DFT results

Compound; System; Functional; Nearest-neighbor distance from the molecule's C to surface Ru [angstrom]; Precursor Ru height above the top non-hydrogen atom of the undisturbed layer [angstrom]; net molecular charge in the adsorbed state (Bader partitioning) [e]
clean (0001) facet of Ru; "tricarbonyl(trimethylenemethane)ruthenium adsorbed on a full inhibitor layer of pinacolborane (bound by HBpin → BC6H12O2* + ½ H2; 2.5 per nm²), less one molecule per cell,, A = 1.57 nm² per cell"; r²SCAN+rVV10; 1.96; -3.0; -1.32